Computed values

tetragonal LiAgGa₂S₄ (I-42m) by PET-OMAD-S+D3(BJ) (machine-learned potential) => formation enthalpy -0.8 eV atom⁻¹
hexagonal yttrium orthoscandate (YScO₃) (P6₃/mmc) by DFT (r2SCAN) => formation enthalpy -3.8 eV atom⁻¹
tetragonal SrReGe (P4/nmm) by AM05 (remark: doubtful: it includes the strain energy of another functional's geometry) => formation enthalpy -0.1 eV atom⁻¹
monoclinic SrCaSc₂P₂O₂ (Pm) by DFT (r2SCAN) => formation enthalpy -2.3 eV atom⁻¹
rhombohedral Ca₂HgO₃ (R-3m) by rev-vdW-DF2 (remark: doubtful: it includes the strain energy of another functional's geometry) => formation enthalpy -2.3 eV atom⁻¹
tetragonal Nb₂FePtSn₂ (I-42d) by DFT (PBEsol) => formation enthalpy -0.4 eV atom⁻¹
tetragonal InGaAl₂Sb₄ (P-4m2) by DFT-LDA => formation enthalpy -0.2 eV atom⁻¹
Nb2MoS5Se (Cm) by HSE06+D3(BJ) => formation enthalpy -1.2 eV atom⁻¹
rhombohedral ordered Sr₀.₅Ca₀.₅O (R-3m) by RPA@r²SCAN => formation enthalpy -3.1 eV atom⁻¹
cubic In₄LaY (F-43m) by DFT (r2SCAN) => formation enthalpy -0.5 eV atom⁻¹
monoclinic InBi₅S₂Se₂Te₅ (Cm) by r²SCAN+D3(BJ) => formation enthalpy -0.4 eV atom⁻¹
rhombohedral HgInPSe (R3m) by DFT (PBEsol) => formation enthalpy -0.2 eV atom⁻¹
trigonal Sn₃SeTe₂ (P-3m1) by DFT-LDA => formation enthalpy -0.3 eV atom⁻¹
ZrNbMo (Imma) by DFT (PBEsol) => formation enthalpy -0.1 eV atom⁻¹
orthorhombic ordered AlAs₀.₈Sb₀.₂ (Imm2) by hybrid DFT (HSE06) (remark: doubtful: it includes the strain energy of another functional's geometry) => formation enthalpy -0.6 eV atom⁻¹
W3Ru (Pm-3n) by DFT (r2SCAN) => formation enthalpy 0.1 eV atom⁻¹